Calculated properties

SOGGA gives Li8Te3SeO16 (space group P2) (remark: doubtful: it includes the strain energy of another functional's geometry) an energy of mixing from Li2TeO4 and Li2SeO4 in the P4122 structure of 4.922 meV/atom.

LDA predicts that Li4TeSeO8 (space group P222_1) (remark: doubtful: it includes the strain energy of another functional's geometry) has an energy of mixing from Li2TeO4 and Li2SeO4 in the P4122 structure of 6.728 meV/atom.

HSE06 gives Li8TeSe3O16 (space group P2) (remark: doubtful: it includes the strain energy of another functional's geometry) an energy of mixing from Li2TeO4 and Li2SeO4 in the P4122 structure of 5.577 meV/atom.